Calculated properties

Sr3Ge2O7 (I4/mmm), -1.5% uniaxial strain along [110] by r²SCAN => lattice parameter a 3.802 angstrom, c lattice constant 20.09 angstrom, density ρ 5.950 g/cm³, mean nearest-neighbour distance 2.069 angstrom, d_min(O–first shell) 1.901 angstrom, longest center-to-vertex distance in the O coordination polyhedron 1.927 angstrom